formula & symmetry & case & method & result \\
\hline
CsCl-type CoSi & - & - & r2SCAN meta-GGA & theoretical energy band gap 0.0 eV \\
MgPtAgGa & F-43m, No. 216 & at 4 GPa & revPBE & density of electronic states g(E) within roughly 0.2 eV on either side of the Fermi level 0.300 states/eV per atom; ⟨vF⟩ 10.75 10⁵ m/s \\
Ge3HfO8 & Immm & -1.5% uniaxial strain along [010] & GGA-PBEsol & orientationally averaged effective hole mass (harmonic average) 1.507 m₀; ΔE vs. the undeformed cell 2.677 meV atom⁻¹; longitudinal stress in uniaxial tension (+) or compression (−) -5.247 GPa \\
MnZn3SeTe3 & Amm2, No. 38 & at 4 GPa & GGA-PBEsol & maximum site-projected spin moment 4.056 μ_B \\